Simulation summary

single Nb adatom at an A step (with a square microfacet) of Ni(111)
functional: transition-state theory on RPBE
remark: the same calculation in r2SCAN+rVV10 missed its lab check on barriers; the adatom is metastable, as it's lower once it enters or rearranges the surface
per-path rate constant for hopping along the foot of the step at 25 °C: 1e+06 s⁻¹
per-path rate constant for hopping along the foot of the step at 100 °C: 2.1e+07 s⁻¹
per-path rate constant for hopping along the foot of the step at 250 °C: 6.3e+08 s⁻¹
per-path rate constant for hopping along the foot of the step at 400 °C: 4.2e+09 s⁻¹